Simulation summary

r2SCAN on r2SCAN+rVV10 geometries gives a Hf atom (in C13H17HfO; bonded to O and 10 C, and to Si of the surface) of the adsorbed product of the step Si-H* + Hf(MeCp)2Me(OMe) → Si-Hf(MeCp)2(OMe)* + CH4 on Si(100)-(2×1), with one H on each dimer atom (coverage 0.85 per nm²) (remark: the product may have lower forms) a net Bader charge of the hafnium atom in the ground state of 2.08 e, a net Bader charge of the core-ionized hafnium atom, core-hole charge included of 1.87 e and a Bader electron gain ΔN of the adsorbate in response to core ionization (overestimates the transferred charge) of 0.46. ωB97M-V//ωB97X-D3(BJ) predicts that the gas-phase dissociation InMe(NiPr2)⁻ → InMe + NiPr2⁻ (remark: not checked against measurements) has a D(0 K) of 1.89 eV. r2SCAN+rVV10 predicts that a C atom (bonded to 2 H, C and S) of intact adsorbed HexSH on bare TiN(100) (coverage 0.86 per nm²) has a bond length d(C-H) of 1.09 Å, an interatomic distance between bonded C atoms of 1.52 Å, a bond length d(C-S) of 1.83 Å and a z − z(top heavy atom of the adsorbate-free surface) of 3.2 Å. ωB97M-V//ωB97X-D3(BJ) gives the reactant complex (RC) of the oxidative addition W(CO)5(g) + CH3CH2I(g) → W(C2H5)I(CO)5(g) (singlet spin state) (remark: not checked against measurements) an enthalpy relative to the separated reactants at 298 K of -105.6 kJ mol⁻¹. harmonic transition-state theory on rev-vdW-DF2 predicts that the reaction SiC* → C* + Si* on Si-terminated tetragonal MoSi2(112) (remark: this method missed its lab check on barriers; the surface itself rearranges) has a base-10 logarithm of the forward reaction rate constant in s⁻¹ at 200 °C of 1.2, a base-10 logarithm of the forward reaction rate constant in s⁻¹ at 300 °C of 3.3, a base-10 logarithm of the forward reaction rate constant in s⁻¹ at 400 °C of 4.7 and a log10 of the reverse rate coefficient in s⁻¹ per surface site at 300 °C, for unit coverages of the reacting species of 9.7. r2SCAN on r2SCAN+rVV10 geometries gives the reaction Hf-O + NH3 → Hf-NH2 + H-O of one molecule with one Hf-O bond in non-crystalline HfSiO4 (at one 1.97 Å bond selected for low transition-state and product energies, attacked Hf coordinated by 6 O, leaving O by 2 Hf, Hf–O–Hf angle 107°) (remark: not checked against measurements; a learned potential made the glass; other bonds change too; the search is unsure in glasses with a metal) an encounter complex energy relative to the infinitely separated molecule and glass of -1.48 eV. PBEsol (partly with r2SCAN force constants) + T-matrix and Boltzmann transport gives a B-on-C substitution in 4H-SiC (4H, site C_k, charge 0, 2S = 1, directional avg.) (remark: the same calculation in r2SCAN missed its lab check; leaves out scattering by the defect's spin or reorientation; rough, as it's largely extrapolated to long waves; rough, as its electronic state depends on the k-points; the force constants are rough; sensitive to a small gap between the defect's levels) a lattice thermal conductivity at 300 K for a defect concentration of 1 × 10²¹ cm⁻³ of 89.6 W/m·K. r2SCAN+rVV10 on r2SCAN geometries predicts that decohesion at a (111) layer of beryllium atoms substituting for rhodium in cubic Rh in Fm-3m, No. 225 (Γ_Be = 4.0 nm⁻² (1 per 4 primitive 2D cells), cell charge q = 0, cleaved between atomic planes spaced by 2.19 Å) (remark: the same calculation in r2SCAN missed its lab check) has a segregation energy per Be atom from the bulk to the relaxed fracture surface (negative for an embrittler) of -0.17 eV and a change in relaxed work of separation ΔW_sep/W_sep,0 relative to the pure crystal of -2.1 %. r2SCAN-D4//ωB97X-D3(BJ) gives the gas-phase atomization of MgCl to Mg + Cl (remark: not checked against measurements) a D_0 of 3.53 eV. ωB97M-V/SMD//B3LYP-D4 predicts that the aqueous cleavage of the Si-O bond of Si(CH3)2(OH)-OH (a cluster model of a low-k organosilicate) by HF (3 further explicit waters, etchant at 1 mol/L, associative path) (remark: this method missed its lab check; the change with temperature is unreliable) has a free energy of activation ΔG_act (80 °C, max. rise from reactants or any prior minimum) of 97.5 kJ mol⁻¹ and a per-bond log10 TST rate (rate in s⁻¹) for 1 M etchant at T = 80 °C of -1.6. transition-state theory on optB88-vdW//r2SCAN+rVV10 gives the reaction O-H* + Si(nPr)(OMe)3 → O-Si(nPr)(OMe)2* + MeOH (Si(nPr)(OMe)3 = trimethoxy(propyl)silane) on hydroxylated ZrO2(-111) in the monoclinic phase, with 4.5 bridging OH/nm² (1.33 nm² supercell, gas pressure 10 Pa) (remark: r2SCAN+rVV10 missed its lab check on sticking probabilities; includes a rearrangement of the surface) a common logarithm of the net per-site reaction rate in s⁻¹ at 150 °C, competition from other reactions ignored of 4.3, a common logarithm of the net per-site reaction rate in s⁻¹ at 250 °C, competition from other reactions ignored of 4.3, a common logarithm of the net per-site reaction rate in s⁻¹ at 350 °C, competition from other reactions ignored of 4.2 and a common logarithm of the net per-site reaction rate in s⁻¹ at 450 °C, competition from other reactions ignored of 4.0. LC-ωPBE-D3(BJ)/SMD//B3LYP-D4 predicts that OH⁻ attack in water that cleaves the Ge–O bond of Ge(OH)3-OSiH3 (a molecular model of SiGe oxide) (3 additional explicit H₂O, etchant at 1 mol L⁻¹, associative reaction path) (remark: this method missed its lab check; the change with temperature is unreliable) has a per-bond log10 TST rate (rate in s⁻¹) for 1 M etchant at T = 80 °C of 6.5.